## rutile HfO2 (P42/mnm)
LDA results
bulk modulus B_0: 243 GPa
measured: HfO2 (PbCl2 type, Pnma): bulk modulus 340 GPa

## Ti3Pb2S2 (R-3m)
SevenNet-0 (machine-learned potential) results
remark: without LO-TO splitting
highest optical phonon frequency at Γ: 372 cm^-1